First-principles data

Q: What does B3LYP-D4/C-PCM give for the first transition state in the aqueous cleavage of the Ga-Sb bond of Ga(OH)2(H2O)-SbH2 (a cluster model of GaSb) by acid hydrolysis with H3O⁺ (3 further explicit waters, etchant at 1 mol/L, hydrolysis; at this point: 3 H transfers)?
A: The Ga-Sb distance (bond to the leaving group) is 2.621 Å and the magnitude of the imaginary frequency is 910 cm-1.

Q: What does B3LYP-D4/C-PCM give for the second reaction intermediate (IM2) in the aqueous-phase Ga–Sb scission of the GaSb model cluster GaCl$_{2}$(H$_{2}$O)-SbH$_{2}$ by HF (3 further explicit waters, etchant at 1 mol/L, a path on which the metal first binds the new group; at this point: with the bond whole and a new group other than water on the metal)?
A: The Ga-Sb distance (bond to the leaving group) is 2.642 Å, the Ga-F distance (new bond) is 1.835 Å and the angle between the new bond and the bond to the leaving group is 107 degrees.

Task: estimate the B3LYP-D4/C-PCM result for the third transition state for Ga–Sb bond cleavage in GaCl$_{2}$(H$_{2}$O)-SbH$_{2}$ (GaSb cluster model) by HCl in water (3 further explicit waters, etchant at 1 mol/L, its parts already together, a path on which the metal first binds the new group; at this point: Ga-Sb breaks).
Answer: Ga-Sb distance (bond to the leaving group) 3.002 Å and magnitude of the imaginary frequency 62 cm-1

Task: estimate the B3LYP-D4/C-PCM result for TS2 of the aqueous Ga(OH)$_{2}$(H$_{2}$O)-SbH$_{2}$ + H2O reaction (Ga–Sb cleavage, cluster model of GaSb) (3 further explicit waters, in pure water, hydrolysis; at this point: Ga-O forms and Ga-Sb breaks).
Answer: Ga-Sb distance (bond to the leaving group) 2.737 Å, magnitude of the imaginary frequency 80 cm-1, Ga-O distance (forming bond) 2.781 Å and angle between the forming bond and the bond to the leaving group 170 degrees

Q: What does B3LYP-D4/C-PCM give for TS2 for cleavage of the Ga–Sb bond of the GaSb model cluster Ga(OH)$_{2}$(H$_{2}$O)-SbH$_{2}$ by HF in water (3 further explicit waters, etchant at 1 mol/L, a path on which the metal first binds the new group; at this point: Ga-Sb breaks)?
A: The Ga-Sb distance (bond to the leaving group) is 3.692 Å and the magnitude of the imaginary frequency is 58 cm-1.